Computed values

DFT (r2SCAN) predicts that an Er substitutional on Ga in gallium mononitride has a Bader charge of the Er atom (defect charge 0) of 1.91 e. r²SCAN-D4//ωB97X-D3(BJ) gives Br atom elimination from MoOBr upon gas-phase electron capture to leave the MoO⁻ anion (remark: not checked against measurements; a ground state's spin is unsure) a thermochemical threshold energy at 0 K of 3.24 eV. transition-state theory on rev-vdW-DF2//r²SCAN+rVV10 gives the reaction HfCl4 → HfCl4* (between the inhibitors) at a full inhibitor layer of 3-hexyne (bound by hexyne + H* → C6H11*; 2.7 per nm²) on amorphous TiO2 with 4.1 OH per nm² (1.46 nm² cell, gas at 10 Pa) (remark: not checked against measurements; a lower path may exist; from a constrained structure, not a true saddle; one patch of a glass that a learned potential made; the top may be a constrained point on the way into the layer; with estimated vibrations) a log10 of the rate constant of the reaction from the adsorbed state in s⁻¹ (250 °C) of -2.1. RPBE//r²SCAN+rVV10 predicts that the reaction F* + BF2* → BF3 (ligand's removal by a reducing agent's fragment; following BF3 → BF2* + F*; the grafted B is bonded to one Ir of the surface) on clean Ir(111) (1.02 nm² cell) (remark: not checked against measurements; no saddle was found) has an overall barrier (largest rise from any state to a later one, desorption included) of 0.00 eV. DFT (PBEsol) gives the band of the antisymmetric deformation of CH3 bonded to N (mixed with the antisymmetric deformation of CH3 bonded to C; 6 modes per cell) at the reacting site after the step Si-H* + Hf(NEtMe)4 → Si-Hf(NEtMe)3* + HNEtMe on hydrogen-terminated silicon (100)-(2×1) with one hydrogen atom at each end of every dimer (1.2 nm² cell) (remark: the product may have lower forms) a harmonic wavenumber (intensity-weighted mean) of 1406 cm-1. DFT (r2SCAN) predicts that a free-standing 0.64 nm thick (001) film of Al3Ti in I4/mmm (D022 structure, 3 atomic layers, both faces Al-terminated) has a relaxed interlayer spacing (layers 1 and 2 from the top) of 2.046 Å and a relaxed interlayer spacing (layers 2 and 3 from the top) of 2.046 Å. PBEsol + Boltzmann transport with a constant mean free path predicts that Rh3Pb2Se2 in R-3m, No. 166 (r2SCAN structure) (remark: not checked against measurements) has a transverse orbital magnetoresistance Δρ/ρ (averaged over three axes, with field times mean free path at 100 T nm) of 1.4 %, a transverse orbital magnetoresistance Δρ/ρ (averaged over three axes, with field times mean free path at 1000 T nm) of 39 %, a longitudinal orbital magnetoresistance Δρ/ρ (averaged over three axes, with field times mean free path at 100 T nm) of 1.0 % and a longitudinal orbital magnetoresistance Δρ/ρ (averaged over three axes, with field times mean free path at 1000 T nm) of 28 %. ωB97X-D3(BJ) predicts that gaseous CaI2 (name: calcium diiodide) has a harmonic wavenumber (mode 1 of 4 in ascending order) of 31 cm-1, a harmonic wavenumber (mode 2 of 4 in ascending order) of 38 cm-1, a harmonic wavenumber (mode 3 of 4 in ascending order) of 136 cm-1 and a harmonic wavenumber (mode 4 of 4 in ascending order) of 345 cm-1. ωB97M-V//ωB97X-D3(BJ) gives the gas-phase ion-pair formation e⁻ + Hdmae → (CH3)2NCH2CH2⁺ (rearranged) + OH⁻ + e⁻ (parent molecule: 2-dimethylaminoethanol) (remark: not checked against measurements) a thermochemical threshold energy at 0 K of 7.02 eV. r²SCAN+rVV10//rev-vdW-DF2 predicts that the reaction MoI4(g) + 3 SiH4(g) → MoSi2(s) + SiI4(g) + 6 H2(g) (remark: this method missed its lab check, putting depositions too far uphill) has an electronic reaction energy of -3.24 eV, a reaction free energy with each gas at 1 bar (200 °C) of -4.61 eV, a reaction free energy with each gas at 1 bar (300 °C) of -4.86 eV and a reaction free energy with each gas at 1 bar (400 °C) of -5.12 eV. transition-state theory on r²SCAN+rVV10 predicts that the reaction AcOH → OAc* + H* (by O-H scission, opening one of the surface's Si-N bonds; AcOH = acetic acid) on beta-Si3N4 (0001) with 6.0 OH and 6.0 NH groups per nm² (1.50 nm² cell, gas at 10 Pa) (remark: this method missed its lab check on sticking probabilities; a higher saddle may lie on the way; a lower path may exist; the product can fall back, so it assumes a further step that takes 1 s; the slab has a lower form; with estimated vibrations) has a log10 of the net rate per site in s⁻¹, ignoring competing reactions (150 °C) of -21.8, a log10 of the net rate per site in s⁻¹, ignoring competing reactions (250 °C) of -20.4, a log10 of the net rate per site in s⁻¹, ignoring competing reactions (350 °C) of -19.4 and a log10 of the net rate per site in s⁻¹, ignoring competing reactions (450 °C) of -18.6. PBEsol ΔSCF on r²SCAN geometries gives a Mg substitutional on Ge in hexagonal germanium(IV) oxide (charge -2, atom: Ge with 4 O at 1.69 to 1.79 Å, 3.2 Å from the defect) (remark: such values missed their lab check) a core-level Ge 2p binding-energy shift (relative to the perfect crystal) of -1.79 eV. LAK on r²SCAN geometries predicts that an In atom (bonded to 6 O; to 5 O without the defect; 3.60 Å from the defect) at an O vacancy (charge 0; the missing O was bonded to 3 In and 1 Ga; nearest metals In at 2.0 Å, In at 2.1 Å, In at 2.3 Å, Ga at 2.6 Å and In at 3.5 Å) in amorphous oxide with a metal composition of In:Ga:Zn = 5:1:3 (remark: such values missed their lab check, which had only other elements; a learned potential made the glass; it may ionize in a larger cell) has a quadrupole coupling C_Q of ¹¹⁵In of -315 MHz. ωB97M-V//ωB97X-D3(BJ) gives dissociative ionization of gaseous B(SiH3)3 by electron impact to give B(SiH3)2 + SiH3⁺ + 2 e⁻ (remark: not checked against measurements) a thermochemical threshold energy at 0 K of 11.49 eV. LAK ΔSCF on r²SCAN geometries gives an added O atom (bonded to 5 Ti at 2.06 to 2.25 Å; in the electrode's outer plane) at O on N's site (in the electrode's outer plane) in a stack of amorphous Al2O3 between TiN(001) electrodes with 5.2 more O per nm² (remark: atoms' shifts narrowly missed their lab check; one small model of the interface; the stack has a lower, rebuilt form; the shift's zero is unsure by a few tenths of an eV) a core-level O 1s binding-energy shift (relative to the mean line 3 to 5.5 Å from the metal in the amorphous Al2O3 without the defect) of -0.17 eV. RPBE//r²SCAN+rVV10 predicts that the reaction HI(g) → I(surface) + 1/2 H2(g) on I-adsorbed Cu(100) (θ = 1.0 I/nm², initially adsorbate-free surface) (1.01 nm² cell) (remark: r2SCAN+rVV10 missed its lab check) has a mean reaction energy (from zero up to this coverage) of -1.34 eV.